amorphous HfO2 film surface with an areal OH density of 6.7/nm², trimethylindium adsorbed on a full inhibitor layer of butanethiol (bound by BuSH + OH* → C4H9S* + H2O; 3.3 per nm²), 1.19 nm² periodic slab model
functional: r2SCAN+rVV10
remark: not checked against measurements; one patch of a glass that a learned potential made
molecular adsorption energy (negative if bound): -0.96 eV

clean TiN(100), reaction [C2H5S]* + MoCl5 → Cl* + [C2H5S]MoCl4* at a full inhibitor layer of ethanethiol (bound by EtSH → C2H5S* + ½ H2; 5.0 per nm²), 1.78 nm² surface unit cell, gas-phase pressure of 10 Pa
functional: transition-state theory on rev-vdW-DF2//r2SCAN+rVV10
remark: not checked against measurements; from a constrained structure, not a true saddle; its electronic state is in doubt; no saddle was found; the adsorbed precursor is ionized, so this holds only at about one per cell; with estimated vibrations
log10 of the forward rate per site in s⁻¹, ignoring the reverse reaction (400 °C): 4.1

bare W(110), tris(dimethylamino)silane adsorbed on a full inhibitor layer of butanethiol (bound by BuSH → C4H9S* + ½ H2; 6.1 per nm²), 1.48 nm² cell, gas at 10 Pa
functional: transition-state theory on rev-vdW-DF2//r2SCAN+rVV10
remark: not checked against measurements; with estimated vibrations
log10 of the equilibrium fractional coverage by the intact molecule, ignoring reactions (250 °C): -11.3

(101) face of α-cristobalite (SiO2) bearing 4.9 single silanol groups per square nanometer, reaction O-H* + MoCl5 → O-MoCl4* + HCl at a full inhibitor layer of (dimethylamino)trimethylsilane (bound by SiMe3(NMe2) + H* → SiC3H9* + C2H7N; 2.5 per nm²), less one molecule per cell,, 1.63 nm² periodic slab model
functional: optB88-vdW//r2SCAN+rVV10
remark: not checked against measurements; an unconfirmed saddle
transition-state energy (relative to the separated reactants): -0.35 eV
activation barrier (from the adsorbed state): 0.63 eV
shift of the transition-state energy by the inhibitor (inhibited less uninhibited surface, each at its best site): 0.68 eV